First-principles data

Si1 Te1 (space group Cmc21) | vdW-DF-cx | density ρ: 4.71 g cm⁻³ | energy relative to competing phases: 36 meV atom⁻¹